Computed values

- Sc2CuC (space group P4/nmm): r²SCAN average volume per atom 15.1 A^3/atom
- ZnBeTe2 (space group R3m): r²SCAN ε_elec from r2SCAN 7.33
- Zn12Sn5Si7N24 (space group C2), Al substituting for Si: the study of a defect (r2SCAN, against HSE06's band edges) E_form (mid-gap Fermi level, growth conditions favoring the defect) 0.40 eV
- LiCaTeI (space group P-3m1), (11-20) surface, atoms: as cut, against: InP: r2SCAN+rVV10 semi-local DFT ionization potential (IP) 4.96 eV, electron affinity (semilocal DFT) 1.81 eV, electron injection barrier from InP (non-hybrid DFT) 2.51 eV, hole injection barrier from InP without a hybrid functional -0.42 eV, limiting barrier height for carriers from InP without a hybrid functional -0.42 eV
- TlY5Al12N18 (space group Cm): r2SCANh average volume per atom 12.3 A^3/atom
- ThP2O7 (space group Cmcm): r²SCAN average volume per atom 18.1 A^3/atom
- KMo3Si6N12 (space group P-62m): r2SCAN+rVV10 calculated VBM–CBM gap 0.00 eV
- B3C17 (space group R-3), (21-31) surface: r²SCAN work function φ 4.87 eV
- Ni2W4O11Te2 (space group I4/mmm): r²SCAN incompressibility 138 GPa
- rock salt HfN, neutral N monovacancy, nitrogen chemical potential at its upper limit: r²SCAN defect formation energy 3.36 eV
- KAc3Te4 (space group P6_3/mmc): r2SCAN+rVV10 E_form -1.75 eV per atom
- CuAlSi2N4 (space group I-4): r2SCAN+rVV10 E_form -1.13 eV per atom